| Crystal | Symmetry | Theory | Lowest Γ-point phonon frequency excluding acoustic modes (imaginary reported as negative) [cm^-1] |
|---|---|---|---|
| tetragonal Al3SbAs2 | #119 | PBEsol | 67.29 |